{"formula": "Hf8Ti4OsRu3", "sg": "I4/mmm", "xc": "SevenNet-l3i5 (machine-learned potential)", "remark": "doubtful: the cell and its end members may not have kept one structure", "enthalpy of mixing ΔH_mix from the P4/mmm end members Hf2TiRu and Hf2TiOs [meV/atom]": -0.756}